DFT results

| Crystal | Case | Method | Remark | Areal density of Zr(film)–Ru(electrode) contacts [per nm²] | Length of the shortest contact between zirconium in the film and ruthenium in the electrode [Å] | Mean contact distance d(Zr_film–Ru_electrode) [Å] | Areal density of Hf(film)–Ru(electrode) contacts [per nm²] | Length of the shortest contact between hafnium in the film and ruthenium in the electrode [Å] | Mean contact distance d(Hf_film–Ru_electrode) [Å] |
|---|---|---|---|---|---|---|---|---|---|
| ferroelectric orthorhombic (Pca2_1) Hf0.5Zr0.5O2(001) sandwiched between RuAl(110) electrodes under short-circuit conditions | 8 cation planes thick, ordered alloy, CsCl-type RuAl strained to fit the film, abrupt single-domain model, polarization counted from cubic fluorite, with 1/2 O removed for each outermost cation at its top interface, polarized away from the top interface, at the interface that the polarization points away from | r2SCAN+rVV10 | not checked against measurements | 7.6 | 2.56 | 3.23 | 6.3 | 2.59 | 3.13 |